Calculated properties

Task: estimate the r2SCAN+rVV10 result for monoclinic CsBiSiS4 (P2_1/c).
Answer: computed E_g^dir 2.74 eV